DFT results

Within PBE+D3(BJ), Al1 As1 In1 P1 in Pmm2 is found to have a transverse elastic wave velocity in the polycrystal of 2.881 km/s and a Debye temperature derived from elastic moduli of 330.6 K.
Within PBE+U, Ge1 O4 Zr1 in Cmmm is found to have a transverse elastic wave velocity in the polycrystal of 4.317 km/s and a Debye temperature derived from elastic moduli of 635.2 K.
In2 S1 Se1 in Pmn21 was studied in DFT-PBE, where its transverse elastic wave velocity in the polycrystal equals 1.646 km/s and its Debye temperature derived from elastic moduli equals 178.4 K.
Within DFT-PBEsol, YAl2InN4 in P2/m is found to have a transverse elastic wave velocity in the polycrystal of 4.537 km/s and a Debye temperature derived from elastic moduli of 677.8 K.
Al2 Ga1 N4 Sc1 in Cm was studied in DFT-PBEsol, where its transverse elastic wave velocity in the polycrystal equals 4.433 km/s and its Debye temperature derived from elastic moduli equals 651.8 K.
Within DFT (LDA), Al7 As1 P6 in R3m is found to have a transverse elastic wave velocity in the polycrystal of 4.294 km/s and a Debye temperature derived from elastic moduli of 521.0 K.
Mg1 Se4 Zn3 in Cm was studied in DFT-PBEsol, where its transverse elastic wave velocity in the polycrystal equals 2.192 km/s and its Debye temperature derived from elastic moduli equals 255.9 K.
Hg2 Se3 Zn1 in C2 was studied in DFT-PBE, where its transverse elastic wave velocity in the polycrystal equals 1.124 km/s and its Debye temperature derived from elastic moduli equals 123.4 K.